Simulation summary

1. TaTiV2N4 (Pmm2): PBEsol+DMFT max. long-lived d moment (PM state) 0.403 μ_B, largest instantaneous d-shell moment m_inst 1.729 μ_B, quasi-particle mass in units of the bare band mass 1.347
2. HfNb3CN3 (P3m1, no. 156): PBEsol+DMFT max. long-lived d moment (PM state) 0.076 μ_B, largest instantaneous d-shell moment m_inst 1.627 μ_B, quasi-particle mass in units of the bare band mass 1.050
3. YCo2GeAs (Fmm2): PBEsol+DMFT max. long-lived d moment (PM state) 0.400 μ_B, largest instantaneous d-shell moment m_inst 1.416 μ_B, quasi-particle mass in units of the bare band mass 1.740
4. ScMoC2 (P63/mmc): PBEsol+DMFT max. long-lived d moment (PM state) 0.118 μ_B, largest instantaneous d-shell moment m_inst 1.713 μ_B, quasi-particle mass in units of the bare band mass 1.063
5. MoNi3 (P6_3/mmc, no. 194): PBEsol+DMFT max. long-lived d moment (PM state) 0.246 μ_B, largest instantaneous d-shell moment m_inst 1.801 μ_B, quasi-particle mass in units of the bare band mass 1.337
6. V4GePN2 (P-6m2): PBEsol+DMFT max. long-lived d moment (PM state) 0.288 μ_B, largest instantaneous d-shell moment m_inst 1.843 μ_B, quasi-particle mass in units of the bare band mass 1.318
7. Ti2AlAg (P4/mmm, no. 123): PBEsol+DMFT max. long-lived d moment (PM state) 0.464 μ_B, largest instantaneous d-shell moment m_inst 1.709 μ_B, quasi-particle mass in units of the bare band mass 1.498
8. Mn2PtB2 (Cmmm): PBEsol+DMFT max. long-lived d moment (PM state) 2.607 μ_B, largest instantaneous d-shell moment m_inst 3.043 μ_B
9. LaNi2PN (Cmcm, no. 63): PBEsol+DMFT max. long-lived d moment (PM state) 0.108 μ_B, largest instantaneous d-shell moment m_inst 1.061 μ_B, quasi-particle mass in units of the bare band mass 1.373
10. half-Heusler HfCoBi: PBEsol+DMFT max. long-lived d moment (PM state) 0.000 μ_B, largest instantaneous d-shell moment m_inst 1.342 μ_B
11. VCuAs (P4/nmm, no. 129): PBEsol+DMFT max. long-lived d moment (PM state) 0.289 μ_B, largest instantaneous d-shell moment m_inst 1.849 μ_B, quasi-particle mass in units of the bare band mass 1.271
12. Ti2GaC (R-3m, no. 166): PBEsol+DMFT max. long-lived d moment (PM state) 0.000 μ_B, largest instantaneous d-shell moment m_inst 1.546 μ_B, quasi-particle mass in units of the bare band mass 1.099
13. ZrNbN2 (Pmma): PBEsol+DMFT max. long-lived d moment (PM state) 0.119 μ_B, largest instantaneous d-shell moment m_inst 1.586 μ_B, quasi-particle mass in units of the bare band mass 1.080
14. Zr2Nb2CN (P2/m, no. 10): PBEsol+DMFT max. long-lived d moment (PM state) 0.068 μ_B, largest instantaneous d-shell moment m_inst 1.691 μ_B, quasi-particle mass in units of the bare band mass 1.054
15. Zr2VN (Immm, no. 71): PBEsol+DMFT max. long-lived d moment (PM state) 0.542 μ_B, largest instantaneous d-shell moment m_inst 1.920 μ_B, quasi-particle mass in units of the bare band mass 1.380
16. Zr3Pt2RhZn3 (P-62m): PBEsol+DMFT max. long-lived d moment (PM state) 0.052 μ_B, largest instantaneous d-shell moment m_inst 1.115 μ_B, quasi-particle mass in units of the bare band mass 1.019
17. Co2FeSn (P4/mmm): PBEsol+DMFT max. long-lived d moment (PM state) 2.615 μ_B, largest instantaneous d-shell moment m_inst 2.790 μ_B
18. W3Pt6CoCu2 (Cmmm, no. 65): PBEsol+DMFT max. long-lived d moment (PM state) 1.850 μ_B, largest instantaneous d-shell moment m_inst 1.977 μ_B
19. B2 titanium aluminide (Pm-3m, no. 221): PBEsol+DMFT max. long-lived d moment (PM state) 0.290 μ_B, largest instantaneous d-shell moment m_inst 1.662 μ_B, quasi-particle mass in units of the bare band mass 1.254
20. BeHgMnSe3 (Imm2, no. 44): PBEsol+DMFT (remark: not the ground state) max. long-lived d moment (PM state) 4.806 μ_B, largest instantaneous d-shell moment m_inst 4.826 μ_B
21. V4SiSe8 (F-43m, no. 216): PBEsol+DMFT max. long-lived d moment (PM state) 0.870 μ_B, largest instantaneous d-shell moment m_inst 2.006 μ_B, quasi-particle mass in units of the bare band mass 2.152
22. SrV2PdS8 (P-3): PBEsol+DMFT max. long-lived d moment (PM state) 0.058 μ_B, largest instantaneous d-shell moment m_inst 1.716 μ_B
23. nickel monosilicide (NiSi) (I4_1/amd, no. 141): PBEsol+DMFT max. long-lived d moment (PM state) 0.039 μ_B, largest instantaneous d-shell moment m_inst 0.969 μ_B, quasi-particle mass in units of the bare band mass 1.150
24. FeF4 (Cmmm), +0.75% uniaxial strain along [100]: PBEsol+DMFT (remark: not the ground state) max. long-lived d moment (PM state) 3.883 μ_B, largest instantaneous d-shell moment m_inst 3.979 μ_B
25. HfV2B6 (P6/mmm, no. 191): PBEsol+DMFT max. long-lived d moment (PM state) 0.236 μ_B, largest instantaneous d-shell moment m_inst 1.796 μ_B, quasi-particle mass in units of the bare band mass 1.231
26. MgMn3SeSTe2 (Pm, no. 6): PBEsol+DMFT (remark: not the ground state) max. long-lived d moment (PM state) 4.818 μ_B, largest instantaneous d-shell moment m_inst 4.837 μ_B
27. ScMo5 (P4/mmm, no. 123): PBEsol+DMFT max. long-lived d moment (PM state) 0.140 μ_B, largest instantaneous d-shell moment m_inst 1.784 μ_B, quasi-particle mass in units of the bare band mass 1.098
28. CrB-type NbB (Cmcm), +4.5% shear strain between [001] and [010]: PBEsol+DMFT max. long-lived d moment (PM state) 0.000 μ_B, largest instantaneous d-shell moment m_inst 1.683 μ_B, quasi-particle mass in units of the bare band mass 1.068
29. rutile vanadium dioxide, under an applied pressure of 10 GPa: PBEsol+DMFT max. long-lived d moment (PM state) 0.601 μ_B, largest instantaneous d-shell moment m_inst 1.569 μ_B, quasi-particle mass in units of the bare band mass 1.913
30. V2WMo (Fm-3m, no. 225), at the lattice parameters of Ta2WMo: PBEsol+DMFT max. long-lived d moment (PM state) 0.203 μ_B, largest instantaneous d-shell moment m_inst 1.848 μ_B, quasi-particle mass in units of the bare band mass 1.185
31. TaTiCN (Pmm2, no. 25): PBEsol+DMFT max. long-lived d moment (PM state) 0.168 μ_B, largest instantaneous d-shell moment m_inst 1.509 μ_B, quasi-particle mass in units of the bare band mass 1.107
32. A15 Cr3Ge: PBEsol+DMFT max. long-lived d moment (PM state) 0.196 μ_B, largest instantaneous d-shell moment m_inst 1.961 μ_B, quasi-particle mass in units of the bare band mass 1.284